DFT results

Calculations on an O vacancy in amorphous InGaZnO4 of low density (5.53 g/cm³) (mean over sites) with HSE06 (relaxed in HSE06) (remark: a learned potential made the glass; not checked against measurements; the RPA puts such levels lower in energy; some of its traps are shallow in r2SCAN, and may ionise in a larger cell) yield a transition level ε(0/2+) measured down from the CBM of 0.13 eV, a thermodynamic transition level ε(+2/0) measured downwards from the CBM, after any downhill hop in each charge state of 0.01 eV and a +2/0 charge transition level below the conduction-band edge, without any site change between charge states of 0.21 eV. Calculations on CHCHCHCHCH adsorbed on the (10-12) facet of NbSi2 with Si as the terminating layer with RPBE//rev-vdW-DF2 (remark: the same calculation in rev-vdW-DF2 missed its lab check) yield a formation energy ΔE_f with respect to gaseous CH4 and H2 of 6.61 eV.